1. monoclinic Si3C2Ge(100) surface (C2, #5), 14.9 Å thin film: DFT-PBE ionisation energy 5.12 eV
2. PbSb2Te4, 2D slab: DFT-PBE ionisation energy 5.17 eV
3. CdZnS2 (R3m), (11-20) surface, 7.9 Å film: DFT-PBEsol ionisation energy 6.12 eV
4. trigonal MgCdZnTe3(11-20) surface (P3m1, #156), 6.8 Å thin film: PBE+D3 ionisation energy 5.41 eV
5. monoclinic Pb5Se2Te3(010) surface (C2/m, #12), 9.5 Å thin film: DFT-PBEsol ionisation energy 4.53 eV
6. Al2NP (P3m1), (11-20) surface, 6.9 Å film: DFT-HSE06 ionisation energy 5.74 eV
7. monoclinic SiGeO4(100) surface (P21, #4), 4.3 Å thin film: DFT-PBEsol ionisation energy 8.30 eV
8. alpha-quartz GeO2 (P3121), (0001) surface, 5.7 Å film: r2SCAN+SOC ionisation energy 8.47 eV
9. diamond (C), (111) surface, 16.5 Å thick hydrogen-passivated film: DFT-HSE06 ionisation energy 4.04 eV
10. trigonal AlBN2(11-20) surface (P3m1, #156), 7.1 Å thin film: DFT-PBE ionisation energy 4.94 eV
11. trigonal InAlAsSb(11-20) surface (P3m1, #156), 8.6 Å thin film: DFT-HSE06 ionisation energy 5.43 eV
12. cubic TiPdSi(110) surface (F-43m, #216), 10.3 Å thin film: DFT-PBE ionisation energy 4.14 eV
13. GaSb, (110)-oriented slab, roughly 11 Å in thickness, outermost Sb sites occupied by P: HSE06@PBE ionisation energy 5.03 eV
14. Li2PtF6 (P42/mnm), (001) surface, 18.3 Å film: rSCAN ionisation energy 7.53 eV
15. tetragonal In5P4As(100) surface (I-4m2, #119), 8.5 Å thin film: DFT-PBE ionisation energy 5.12 eV
16. Ge2SiP3 (Cm), sheet, 2 layers: PBE+D3(BJ) ionisation energy 5.01 eV
17. cubic Ca2OsH6(111) surface (Fm-3m, #225), 16.5 Å thin film: PBE0@PBE ionisation energy 5.10 eV
18. trigonal Ga2AlAsSb2(11-20) surface (P3m1, #156), 6.4 Å thin film: DFT-PBEsol ionisation energy 4.86 eV
19. zinc blende BP(110) surface, 8.0 Å thin film: SCAN ionisation energy 5.94 eV
20. InP, (110) film, about 12 Å thick, with Sb for the outermost P: BLYP+D3(BJ) ionisation energy 3.79 eV
21. In4Ga2TeSe5, 2D slab: DFT-HSE06 ionisation energy 5.96 eV
22. tetragonal ZrSiO4(100) surface (I-4m2, #119), 3.7 Å thin film: HSE06@PBE ionisation energy 8.59 eV
23. trigonal AlGaN2(11-20) surface (P3m1, #156), 6.3 Å thin film: HSE06@PBE ionisation energy 6.73 eV
24. trigonal GaAl2PAs2(11-20) surface (P3m1, #156), 5.9 Å thin film: DFT-r2SCAN ionisation energy 5.60 eV
25. GeSb2Te4, neutral V_{Te} (next to 3 Ge and 3 Sb) in a sheet, 28 atoms/cell: DFT-r2SCAN (remark: doubtful) ionisation energy 4.60 eV
26. zinc blende AlP(110) surface, 3.9 Å thin film: revPBE+D3(BJ) ionisation energy 5.99 eV
27. monoclinic Sn5ZnO6 (Pm, #6), 2D slab, 1-layer slab: r2SCAN+D3(BJ) (remark: doubtful) ionisation energy 5.40 eV
28. LiBC5 (Amm2), (010) surface, 15.3 Å film: PBEsol+D3(BJ) ionisation energy 5.02 eV
29. orthorhombic Sn2SSe(100) surface (Pmn21, #31), 8.2 Å thin film: vdW-DF ionisation energy 5.14 eV
30. trigonal ScYAlN3(11-20) surface (P3m1, #156), 7.9 Å thin film: DFT-PBE ionisation energy 3.10 eV
31. anhydrite (CaSO4) (Cmcm, #63), (100) surface, 10.5 Å thin film: HSE06@PBE ionisation energy 8.72 eV
32. Sn3S2O4, 2D slab: r2SCAN+D3(BJ) ionisation energy 7.83 eV